DFT results

[HSE06] threefold-coordinated Si atom bonded to two Si and one O, close to the SiO2/Si(001) interface, 1.2 Å into the Si from interface 1, total charge +1, reaction: Si-H → H in one of that atom's back bonds (remark: one path at one site in one model; this method missed its lab check): energy of the transition state relative to the final state = 0.05 eV
[RPBE//r2SCAN+rVV10] β-Si3N4(0001) with mixed NH2 (6.0 per nm²) and NH (6.0 per nm²) termination, reaction N-H* + Si2Cl6 → N-Si(SiCl3)Cl2* + HCl (first ligand exchange; SiCl3 = trichlorosilyl), 1.50 nm² cell (remark: r2SCAN+rVV10 missed its lab check on barriers; other bonds change too): energy barrier of the reverse surface reaction, from adsorbed products = 1.29 eV, overall barrier height, largest energy difference between any state and a later, higher one, counting desorption = 1.53 eV
[RPBE//r2SCAN+rVV10] H/AlN(0001), reaction Mg(C5H5)2(g) + H* → MgC5H5* + C5H6(g) (exchange with a surface group; the molecule's C atom bonds to the surface group's H atom, and the rest of the molecule stays on the surface) at a surface Al atom, H on three top atoms in four, 1.00 nm² cell (remark: not checked against measurements; the product isn't quite the equation's): energy barrier of the reverse surface reaction, from adsorbed products = 2.54 eV
[HISS] O vacancy near the interface of m-HfO2(001) on a-SiO2, 2.5 Å into the monoclinic HfO2 from interface 1, total charge 0, reaction: among the atoms of the O vacancy + H2, a step that breaks Hf-H and forms Hf-H and Hf-H (remark: one path at one site in one model; a more direct path may be much lower; a doubtful saddle; no saddle lies above both ends; the path dips below its end; the products have a lower arrangement; not checked against measurements): energy of the transition state relative to the final state = 1.00 eV
[LC-ωPBE] Si dangling bond (backed by one Ge, one O and one Si) near the interface of HfO2/SiO2 on Si0.75Ge0.25(001) strained to Si, 0.6 Å into the Si0.75Ge0.25 from interface 1, the upper (001) face of Si0.75Ge0.25 against SiO2, total charge 0, reaction: Si• + HF → Si-F + H (remark: one path at one site in one model; the released atom ends up bonded, not free; an end point may not be fully relaxed; not checked against measurements): energy of the transition state relative to the final state = 2.17 eV
[rev-vdW-DF2//r2SCAN+rVV10] Si(100)-(2×1) surface with every surface dimer terminated by one Br per atom, etch step (*Si)2SiBr2 + Br(g) → (*Si)SiBr3 + *Si• (Br• breaking the Si-Si back bond; once the site has reacted with 1 Br2), 1.18 nm² cell (remark: r2SCAN+rVV10 missed its lab check on barriers; a barrierless path may exist; a lower path may exist; includes the strain of a crowded layer; one ligand starts as a bridge to another atom; other bonds change too; semilocal DFT tends to lower or remove radicals' barriers; the saddle covers only part of the step): activation barrier in the reverse direction = 0.68 eV
[HISS] Si dangling bond back-bonded to two Si and one O near the interface of the HfO2/SiO2/Si(001) stack, 0.5 Å into the Si from interface 4, the lower (001) face of Si against SiO2, total charge 0, reaction: Si-H + H′2 → Si-H′ + HH′ (remark: one path at one site in one model; the same calculation in HSE06 missed its lab check): energy of the transition state relative to the final state = 2.45 eV
[rev-vdW-DF2//r2SCAN+rVV10] unpassivated Ir(111) surface, reaction AlHMe2 → AlMe2* + H* (dissociative adsorption), 1.02 nm² cell (remark: r2SCAN+rVV10 missed its lab check on barriers; a higher saddle may lie on the way; other bonds change too; the saddle covers only a later part of the step; the saddle may be that of another motion): ΔE‡_rev = 0.21 eV
[r2SCAN+rVV10] Si(110) surface with all other surface sites capped by H, reaction SiH3* + H* → SiH2* + H2(g) (elimination from an adsorbed fragment; the group's H leaves with the other site's H) at two bonded surface atoms (Ge-SiH3 and Ge-H), 1.25 nm² cell (remark: not checked against measurements; may be too high, as the path was followed without spin; the path's product lies well above the lowest): energy barrier of the reverse surface reaction, from adsorbed products = 0.34 eV
[r2SCAN+rVV10] N dangling bond (backed by two Si) near the interface of nitrided SiO2 on Si0.75Ge0.25(110) strained to Si, 0.3 Å into the amorphous SiO2 from interface 2, total charge 0, reaction: N• + H2 → N-H + H (remark: one path at one site in one model; the released atom ends up bonded, not free; not checked against measurements): energy of the transition state relative to the final state = 1.48 eV
[r2SCAN+rVV10] InF3(01-12) slab, ligand transfer F* + AlCl(CH3)2 → Cl* + AlF(CH3)2, which hands Cl to a top In atom (originally bonded to 6 F), 1.17 nm² cell (remark: this method missed its lab check on barriers; a higher saddle may lie on the way; a lower path may exist; other bonds change too; the barrier may be largely the molecule's release from another site; the saddle may be that of another motion): transition-state energy relative to the adsorbed products = 1.64 eV, maximum energy climb along the path through desorption, from any state to a later one = 2.73 eV
[r²SCAN] a Ga dangling bond (backed by three N) near the interface of SiO2 on the polar faces of Al0.25Ga0.75N, 0.6 Å into the Al0.25Ga0.75N from interface 1, the metal face, (0001), of Al0.25Ga0.75N against SiO2, total charge 0, reaction: Ga• + HCl → Ga-Cl + H (remark: one path at one site in one model; the released atom ends up bonded, not free; an end point may not be fully relaxed; may include a change elsewhere in the stack; more than one step, with one saddle converged; not checked against measurements): energy of the transition state relative to the final state = 0.90 eV
[ωB97M-V//r2SCAN+rVV10] bare monoclinic HfO2(001), etch step Br2(g) → Br (on 1 Hf and 1 O) + Br (on 2 Hf) (Br2 breaking its Br-Br bond), 1.06 nm² cell (remark: not checked against measurements; a higher saddle may lie on the way; the saddle covers only a later part of the step; the saddle covers only part of the step; the surface is metastable, as it has a lower form): activation barrier in the reverse direction = 0.47 eV
[RPBE//r2SCAN+rVV10] otherwise hydrogen-covered (0001) face of 4H-SiC with bilayer steps, reaction BH2* → BH* + H* (decomposition of an adsorbed fragment; the group's H moves to a surface C atom that is two bonds from its site) at two neighbouring atoms of a step's edge (C-BH2 and bare C), 2.62 nm² cell (remark: r2SCAN+rVV10 missed its lab check on barriers; other bonds change too): ΔE‡_rev = 1.42 eV
[RPBE//r2SCAN+rVV10] α-cristobalite SiO2(101) with 4.9 single silanols per nm², reaction O-Hf(C5H5)(NMe2)2* + H2 → O-HfH(C5H5)(NMe2)* + HNMe2 (co-reactant's ligand exchange; following O-H* + HfCp(NMe2)3 → O-Hf(C5H5)(NMe2)2* + HNMe2; the grafted Hf is bonded to one O of the surface), 1.63 nm² cell (remark: r2SCAN+rVV10 missed its lab check on barriers; a lower path may exist; other bonds change too): energy barrier of the reverse surface reaction, from adsorbed products = 0.92 eV, overall barrier height, largest energy difference between any state and a later, higher one, counting desorption = 1.42 eV
[HSE06-D3(BJ)//r2SCAN+rVV10] bare α-Al2O3(0001), reaction MoF6 → MoF5* + F* (dissociative adsorption), 1.37 nm² cell (remark: r2SCAN+rVV10 missed its lab check on barriers; a barrierless path may exist; a lower path may exist; other bonds change too; the path was followed in a higher electronic state; the saddle covers only part of the step; the saddle may be that of another motion): ΔE‡_rev = 3.73 eV
[RPBE//r2SCAN+rVV10] uncovered amorphous InGaZnO4 surface, etch step *In + *OH + HBr(g) → *In-Br + H2O(g) (HBr turning OH into H2O, with its Br going to In; once the site has reacted with 1 HBr), 1.16 nm² cell (remark: not checked against measurements; one patch of a glass that a learned potential made; other bonds change too; the reference surface relaxed to a lower form): transition-state energy relative to the adsorbed products = 1.41 eV, maximum energy climb along the path through desorption, from any state to a later one = 0.87 eV
[r²SCAN] regular O site near the interface between amorphous In3GaZn2O8 and amorphous Al2O3 on top of it, 3.9 Å into the amorphous In3GaZn2O8 from interface 1, total charge +1, reaction: O-H → H on another O, sought towards the channel's middle (remark: one path at one site in one model; may include a change elsewhere in the stack; the products have a lower arrangement; not checked against measurements): energy of the transition state relative to the final state = 0.30 eV, reaction energy, ΔE = 0.62 eV
[RPBE] O vacancy close to the Ge(001)/GeO2 interface, 0.6 Å into the amorphous GeO2 from interface 1, total charge 0, reaction: Ge-Ge + H2O → Ge-OH + H-Ge (remark: one path at one site in one model; an end point may not be fully relaxed; may include a change elsewhere in the stack; not checked against measurements): energy of the transition state relative to the final state = 0.85 eV
[HSE06] V_O defect in the interface region of a-HfO2 on a-InGaZnO4, 1.0 Å into the amorphous InGaZnO4 from interface 1, total charge +1, reaction: H in the O vacancy → the vacancy + H on a nearby anion (remark: one path at one site in one model; may include a change elsewhere in the stack; the products have a lower arrangement; not checked against measurements): energy of the transition state relative to the final state = 0.96 eV, reaction energy, ΔE = -0.33 eV
[HSE06] an O vacancy near the interface of amorphous HfO2 on amorphous In2O3, 0.3 Å into the amorphous In2O3 from interface 2, total charge +1, reaction: H in the O vacancy → the vacancy + H on a nearby anion (remark: one path at one site in one model; the products have a lower arrangement; not checked against measurements): energy of the transition state relative to the final state = 0.79 eV, reaction energy, ΔE = 0.63 eV
[HSE06] V_O defect in the interface region of a-ZrO2 on a-Al2O3, 1.8 Å into the amorphous ZrO2 from interface 1, total charge +1, reaction: H in the O vacancy → the vacancy + H on a nearby anion (remark: one path at one site in one model; an end point may not be fully relaxed; the products have a lower arrangement; not checked against measurements): energy of the transition state relative to the final state = 0.23 eV
[LC-ωPBE] unsaturated bond on a Si atom bonded to three N atoms, close to the interface of Si3N4 on the polar faces of GaN, 1.0 Å into the amorphous Si3N4 from interface 2, the N face, (000-1), of GaN against Si3N4, total charge 0, reaction: Si• + H2 → Si-H + H (remark: one path at one site in one model; the products have a lower arrangement; not checked against measurements): energy of the transition state relative to the final state = 0.22 eV, reaction energy, ΔE = 0.38 eV
[HISS] Si dangling bond bonded to two C atoms and one N atom near the interface between nitrided SiO₂ and 4H-SiC(112̄0), 0.6 Å into the 4H-SiC from interface 2, total charge -1, reaction: Si-H → H in one of that atom's back bonds (remark: one path at one site in one model; the bonds that change differ from those named; the same calculation in HSE06 missed its lab check): energy of the transition state relative to the final state = 0.37 eV